Simulation summary

When gaseous ZrF2(NMe2)2 (name: bis(dimethylamido)difluorozirconium) is calculated with binary-encounter-Bethe (BEB) theory on G0W0 levels//ωB97X-D3(BJ) (remark: not checked against measurements), the peak total electron-impact ionization cross section is 23.3 Å² and the electron energy at the peak of the ionization cross section is 82 eV.
We ran r2SCAN+rVV10 on the In_6 cluster on α-cristobalite SiO2(101) (2.4 OSiMe3/nm², 2.4 OH/nm²) (without surface reaction) (remark: this method missed its lab check; may include a change of the surface itself) and found that its energy of the heaped or upright form less the flat-lying form is -0.61 eV.
We ran PBEsol ΔSCF on r2SCAN+rVV10 geometries on a C atom (bonded to O and Co, and to 3 Ir of the surface) of intact adsorbed Co(CO)3(NO) on (2×2)-O_fcc/Ir(111) at θ_O = 0.25 (adsorbate coverage of 0.98 per nm²) (remark: its lab check passed, but had no case like this; partly dissociated, with a bond stretched by over 18%; at best metastable, as a reacted form is lower) and found that its core-level C 1s binding energy (from the Fermi level, calibrated to one measured line) is 285.42 eV.
When N_O-W_Hf in ordered Hf0.5Zr0.5O2 in Pc (ordered alloy, ground-state structure in each charge state) is calculated with r2SCAN (remark: not checked against measurements), the relaxation volume (charge -1, Fermi level at the valence band top) is 0.4 Å³ and the relaxation volume (charge -1, Fermi level at the conduction band bottom) is -1.7 Å³.
When the entrance-channel complex of the gas-phase WHCl4 + BH3 → WH2Cl3 + BH2Cl exchange reaction (2S+1 = 2) is calculated with ωB97X-V, the W-Cl distance (bond that the reaction breaks) is 2.30 Å, the W-Cl Mayer bond order (bond that the reaction breaks) is 1.16, the B-H distance (bond that the reaction breaks) is 1.31 Å, the B-H Mayer bond order (bond that the reaction breaks) is 0.51, the W-H distance (bond that the reaction forms) is 1.86 Å and the W-H Mayer bond order (bond that the reaction forms) is 0.41.
We ran HSE06 on r2SCAN geometries on the 36 Zn atoms in amorphous In-Ga-Zn-O (In:Ga:Zn = 5:1:6) (no defects, quench #6) (remark: such values missed their lab check; a learned potential made the glass) and found that its mean size of the quadrupole coupling C_Q of ⁶⁷Zn (over all) is 21.5 MHz, its mean size of the quadrupole coupling C_Q of ⁶⁷Zn (over the 31 bonded to 4 O) is 22.1 MHz and its mean size of the quadrupole coupling C_Q of ⁶⁷Zn (over the 5 bonded to 5 O) is 17.8 MHz.
When a bilayer of H-WSeTe (Se-W-Te from the bottom) midway between AbA BaB and AbA CbC stacking (sites labeled bottom to top, uppercase for anions and lowercase for cations) is calculated with r2SCAN+rVV10 (remark: not checked against measurements), the energy relative to AbA BaB stacking is 28.80 meV per unit cell, the interlayer spacing between the facing atomic planes is 3.560 Å and the electrostatic potential step (vacuum above minus below) is 1387.8 mV.
When interstitial O near the interface of monoclinic HfO2(001) on amorphous SiO2 (2.1 Å into the monoclinic HfO2 from interface 1, bonded to 1 O at charge +2, bonded to 1 Hf + 2 Si at charge -2) is calculated with HSE06 (remark: one site in one model; a metastable level; includes a wider rearrangement of the stack; the defect moves or rebonds away from this site; its depth differs with its charge; this method missed its lab check; includes rebonding), the mass-weighted displacement ΔQ between the charge states (+2/+1) is 14.4 amu^½ Å.
When Mg on Ge's site in α-quartz GeO2 in P3121 (net spin 1 μB at charge -1 and 0 μB at charge -2) is calculated with HISS (remark: this method missed its lab check), the transition level above valence band (-1/-2) is 3.58 eV and the transition level below conduction band (-1/-2) is 3.33 eV.
We ran HSE06 on a Si vacancy near the interface of nitrided SiO2 on Si0.75Ge0.25(110) strained to Si (2.7 Å into the Si0.75Ge0.25 from interface 1, at a site bonded to 2 Ge + 2 Si) (remark: one site in one model) and found that its net spin moment (charge state -1) is 1 μB, its shortest distance across the vacancy, Si-Ge (charge state -1) is 2.66 Å and its largest Hirshfeld spin of one atom, on Si (charge state -1) is 0.26 μB.
We ran ωB97M-V/SMD//B3LYP-D4 with 12 explicit outer waters on the aqueous species Ru(C3H2O4)2(OH)(H2O)²⁻ (octahedral, doublet, ligand bound by 4 carboxyl O; ligand, in any protonation state: malonate) and found that its total intrinsic atomic orbital charge on the outer waters is -0.44 e.
When an individual Al adatom on Co(0001) at +3% (tensile) in-plane biaxial strain is calculated with RPBE, the distance to the nearest Co atom (at the easiest hop's saddle) is 2.35 Å, the height above the clean surface's outermost atom (at the easiest hop's saddle) is 1.86 Å, the Bader charge (at the easiest hop's saddle) is 0.78 e and the magnitude of its Hirshfeld spin moment (at the easiest hop's saddle) is 0.03 μB.
When rhodium impurity atoms dissolved in iridium monosilicide (IrSi) in Pnma (Δμi ≤ 0 and vacancy E_f ≥ 0 as the only bounds on the rich limits, no limits from other compounds) is calculated with optB86b-vdW on r2SCAN geometries (remark: not checked against measurements), the equilibrium activation energy of diffusion as an interstitial, from its most stable site (Ir-rich) is 3.61 eV and the equilibrium activation energy of diffusion as an interstitial, from its most stable site (Si-rich) is 4.90 eV.
We ran HSE06-D3(BJ)//r2SCAN+rVV10 on the reaction SiH2Cl2 → SiH2Cl* + Cl* (dissociative adsorption) on bare α-Al2O3(0001) (in-plane supercell area of 1.37 nm²) (remark: r2SCAN+rVV10 missed its lab check on barriers) and found that its activation barrier (from the adsorbed state) is 0.21 eV, its transition-state energy (relative to the separated reactants) is -0.88 eV and its reverse barrier is 1.14 eV.
When H_i in a-In-Sn-O (In:Sn = 5:1) (in charge state +1, bonded as H–O(In)2 with O–In distances 2.08, 2.13 Å, next O 2.28 Å from H) is calculated with r2SCAN (remark: a learned potential made the glass; this method's wavenumbers just missed their lab check), the harmonic O-H stretch wavenumber is 3661 cm-1, the O-H bond length is 0.970 Å and the Bader charge of H is 0.58 e.
We ran RPBE//rev-vdW-DF2 on the reaction 5 Ti(CH3)2Cp2(g) + 6 SiH3Cl(g) → Ti5Si3(s) + 10 CpH(g) + 3 SiH2Cl2(g) + 5 C2H4(g) + 6 H2(g) (remark: this method missed its lab check, putting depositions too far uphill) and found that its electronic reaction energy is 4.28 eV, its reaction free energy with each gas at 1 bar (200 °C) is -5.24 eV, its reaction free energy with each gas at 1 bar (300 °C) is -7.07 eV and its reaction free energy with each gas at 1 bar (400 °C) is -8.86 eV.
We ran r2SCAN on a Ga atom (bonded to 4 O; 2.55 Å from the defect) at interstitial H (charge -1; as a hydroxyl; nearest metals Ga at 2.5 Å, Ga at 2.5 Å, Ga at 2.7 Å, Ga at 2.9 Å and Zn at 2.9 Å) in amorphous In-Ga-Zn oxide (In:Ga:Zn = 1:4:1) (remark: not checked against measurements; a learned potential made the glass; metals trap two of the electrons, and in HSE06 such forms are almost never as stable as charge +1; includes a lasting rearrangement of the glass; without the cell's charged background, about 0.2 eV higher per unit of positive charge; with the core hole its sign may differ) and found that its initial-state Ga 1s binding-energy shift (relative to its element's mean in the defect-free film) is 0.10 eV and its initial-state Ga 1s binding-energy shift (relative to the same atom without the defect) is -0.22 eV.
We ran r2SCAN on an O vacancy with added 2 F near the interface of SiO2 on Si(001) (model 2) (5.2 Å into the a-SiO2 from interface 1) (remark: one site in one model; not checked against measurements) and found that its binding energy (positive if bound) relative to 2 free F atoms (charge 0 before and after) is 11.67 eV, its binding energy (positive if bound) relative to 2 free F atoms (Fermi level at the VBM of Si) is 11.67 eV, its binding energy (positive if bound) relative to 2 free F atoms (Fermi level at mid-gap of Si) is 11.67 eV and its binding energy (positive if bound) relative to 2 free F atoms (Fermi level at the CBM of Si) is 11.67 eV.
We ran HSE06 on r2SCAN geometries on a Zn atom (bonded to 4 O; 3.56 Å from the defect) at an O vacancy (charge +2; the missing O was bonded to 4 In; nearest metals In at 1.8 Å, In at 2.4 Å, In at 2.9 Å, In at 3.0 Å and Zn at 3.2 Å) in amorphous In-Zn-O with In:Zn = 5:1 (remark: such values missed their lab check; a learned potential made the glass) and found that its quadrupole coupling C_Q of ⁶⁷Zn is 13.2 MHz.
We ran PBEsol on HSE06 geometries on Ag_Si in zinc blende Si0.5Ge0.5 (an ordered alloy, charge -2, spin 1/2, about C1 symmetry, nucleus: Si with 4 Ge at 2.39 to 2.41 Å, 2.39 Å from the atom with the most spin) and found that its net spin on the atom (in its Voronoi cell) is 0.034 electrons.
We ran r2SCAN on r2SCAN+rVV10 geometries on the reaction Ta-N + HCl → Ta-Cl + H-N of one molecule with one Ta-N bond in glassy Ta3N5 (local geometry of one bond selected for a low transition state: length 1.97 Å, Ta–N–Ta angles involving it 100° and 135°, 5 N nearest neighbours at the attacked Ta, 3 Ta at the leaving N) (remark: the same calculation in r2SCAN+rVV10 missed its lab check on reaction energies; a learned potential made the glass; other bonds change too; the search is unsure in glasses with a metal; the molecule falls apart with no barrier; the attacked bond doesn't fully break) and found that its reaction energy (from the free gas and the empty glass, negative if favourable) is 0.38 eV.
We ran r2SCAN on a Zn atom (neighbours O at 1.92, 2.01, 2.14 and 2.25 Å; H at 1.69 Å; nearest metal Zn at 2.80 Å; 1.69 Å from the defect) at an O vacancy holding one H (charge +1; as H on metal; the missing O was bonded to 1 In and 3 Zn; nearest metals Zn at 1.7 Å, Zn at 2.0 Å, Zn at 2.3 Å, In at 2.8 Å and In at 3.1 Å) in amorphous In-Zn-O with In:Zn = 1:2 (remark: such values missed their lab check; a learned potential made the glass; includes a lasting rearrangement of the glass) and found that its quadrupole coupling C_Q of ⁶⁷Zn is -22.3 MHz and its field-gradient asymmetry η is 0.62.
When the reaction NiCp(NO)* → Ni(Cp)* + NO* on Ni-terminated δ-Ni2Si(100) (axes b < a < c) precovered with 4.8 I per nm² (in-plane cell area 1.05 nm²) is calculated with harmonic transition-state theory on rev-vdW-DF2 (remark: this method missed its lab check on clean surfaces' barriers; no saddle was found on the path; may be too fast, as any rise to the separated fragments isn't counted), the log10 of the forward rate constant in s⁻¹ (200 °C) is 10.8, the log10 of the forward rate constant in s⁻¹ (300 °C) is 11.4, the log10 of the forward rate constant in s⁻¹ (400 °C) is 11.8 and the log10 of the reaction probability per collision from the gas (300 °C, if the layer doesn't block it) is 0.0.
We ran optB88-vdW//rev-vdW-DF2 on Rh(acac)(cod) adsorbed on Rh(211) (acac: acetylacetonate, cod: 1,5-cyclooctadiene) (remark: the same calculation in rev-vdW-DF2 missed its lab check) and found that its adsorption energy (negative if bound) is -3.45 eV.
We ran ωB97X-D3(BJ) on the vapor-phase ligand metathesis of TaCl5 with Ga(CH3)3 giving Ta(CH3)Cl4 and Ga(CH3)2Cl and found that its reaction entropy at 298 K and 1 bar is 14.8 J/(mol K) and its zero-point contribution to the reaction enthalpy is 1.7 kJ/mol.
When an O atom (bonded to 2 Ga and 2 Zn; 4.00 Å from the defect) at an O vacancy holding one H (charge +1; as H on metal; the missing O was bonded to 1 Ga and 2 Zn; nearest metals Ga at 1.7 Å, Zn at 2.0 Å, Zn at 2.1 Å, Ga at 3.0 Å and Zn at 3.4 Å) in amorphous Ga-Zn oxide (Ga:Zn = 1:2) is calculated with HSE06 on r2SCAN geometries (remark: such values missed their lab check; a learned potential made the glass), the quadrupole coupling C_Q of ¹⁷O is 3.89 MHz.
When the reaction RuCp2* + O* → Ru(cyclo[CCHCHCHCH])(Cp)* + OH* on Ru(10-11) is calculated with harmonic transition-state theory on rev-vdW-DF2 (remark: this method missed its lab check on barriers; an adsorbate's ring lies on the surface, and has nearly left its metal), the log10 of the backward rate constant in s⁻¹ (300 °C, per site at unit coverages) is -16.4.
When H_i in ordered Ga0.5Al0.5Sb in P-4m2 (alloy with an ordered atomic arrangement) is calculated with r2SCAN+rVV10 with HSE06 band edges (remark: a lower state may be missing; such peaks were too low in GaN), the emission peak if radiative (hole capture at charge 0) is 0.59 eV.
When Si_Al-Y_Al in wurtzite aluminium nitride in P6_3mc (global-minimum configuration found for each charge state) is calculated with HSE06 (remark: not checked against measurements), the lowest principal value of the elastic dipole (positive if it expands the crystal) (charge +1, Fermi level at the valence band top) is 8.9 eV, the middle principal value of the elastic dipole (positive if it expands the crystal) (charge +1, Fermi level at the valence band top) is 12.4 eV and the highest principal value of the elastic dipole (positive if it expands the crystal) (charge +1, Fermi level at the valence band top) is 13.8 eV.
We ran rev-vdW-DF2//r2SCAN+rVV10 on the reaction Ba* + 2 F* + 2 C2H6(g) → Ba vacancy + Ba(C2H5)2(g) + 2 HF(g) at a top Ba atom (originally bonded to 7 F) on BaF2(111) (1.48 nm² cell) (remark: r2SCAN+rVV10 missed its lab check on which materials etch) and found that its overall reaction energy per atom removed is 11.22 eV.
We ran ωB97M-V/SMD//B3LYP-D4 with no outer waters on the aqueous conversion of [Hf(C3H2O4)2(OH)(H2O)2]⁻ (pentagonal bipyramidal, singlet, ligand bound by 4 carboxyl O) to [Hf(C3H2O4)2(OH)(H2O)]⁻ (octahedral, singlet, ligand bound by 4 carboxyl O) (balanced by liquid water; ligand, in any protonation state: malonate) (remark: not checked against measurements) and found that its standard Gibbs energy change at 25 °C is -0.8 kJ/mol.
When a Ga atom (bonded to 1 O at 1.91 Å and 2 As at 2.47 to 2.49 Å; 0.0 Å from the defect's centre; 0.5 Å into the GaAs from the interface) at a Ga dangling bond (backed by two As and one O) (charge 0; spin moment 1 μB; 0.5 Å into the GaAs from the interface) in a stack of Al2O3/GaAs(001) stack (Ga-terminated substrate) is calculated with HSE06 (remark: one small model of the interface), the intrinsic-atomic-orbital (IAO) charge of Ga (ground state) is 0.29 e.